formula; space group; lab value; method; result
SbSiTe3; R-3; -; vdW-DF-cx; "theoretical density 5.65 g/cm^3; E_compound − E_competing phases -28 meV atom⁻¹"
Ca2SnO4; Pbam; -; GGA-PBEsol; "theoretical density 4.83 g/cm^3; E_compound − E_competing phases -34 meV atom⁻¹"
LuBi2O4Cl; P4/mmm; -; r²SCAN; "theoretical density 8.76 g/cm^3; E_compound − E_competing phases -56 meV atom⁻¹; cohesive energy per atom 4.90 eV atom⁻¹"
shandite-type Ni3Sn2S2; R-3m; density 6.97 g/cm³ (rhombohedral, calculated from X-ray cell); r²SCAN; "theoretical density 6.95 g/cm^3; E_compound − E_competing phases 1 meV atom⁻¹; cohesive energy per atom 4.16 eV atom⁻¹; DOS(EF) 0.40 per eV per atom"
ZnTi3N2; P63/mmc; -; GGA-PBEsol; "theoretical density 5.64 g/cm^3; E_compound − E_competing phases 43 meV atom⁻¹; DOS(EF) 0.36 per eV per atom"
Li8CrO6; P63cm; -; r²SCAN; "theoretical density 2.43 g/cm^3; E_compound − E_competing phases 6 meV atom⁻¹; cohesive energy per atom 4.31 eV atom⁻¹"
Cs2Li3GaO4; Ibam; -; r²SCAN; "theoretical density 4.70 g/cm^3; E_compound − E_competing phases -26 meV atom⁻¹; cohesive energy per atom 3.95 eV atom⁻¹"
ZrNiAl; P-62m; -; r²SCAN; "theoretical density 6.19 g/cm^3; E_compound − E_competing phases -60 meV atom⁻¹; cohesive energy per atom 5.32 eV atom⁻¹; DOS(EF) 0.37 per eV per atom"
Ba(PF6)2; P-4m2; -; r2SCAN+rVV10; "theoretical density 3.21 g/cm^3; E_compound − E_competing phases 17 meV atom⁻¹; cohesive energy per atom 4.49 eV atom⁻¹"
Mg15PbC8; F-43m; -; r2SCANh; "theoretical density 3.32 g/cm^3; E_compound − E_competing phases 364 meV atom⁻¹"
Au2Bi3; P63/mmc; -; r2SCAN+rVV10; "theoretical density 12.56 g/cm^3; E_compound − E_competing phases 28 meV atom⁻¹; cohesive energy per atom 3.03 eV atom⁻¹; DOS(EF) 0.37 per eV per atom"
MgPo; F-43m; MgPo (NiAs type, P63/mmc): density 6.7 g/cm³ (calculated from lattice parameters); r2SCAN+rVV10; "theoretical density 5.35 g/cm^3; E_compound − E_competing phases -372 meV atom⁻¹; cohesive energy per atom 2.87 eV atom⁻¹"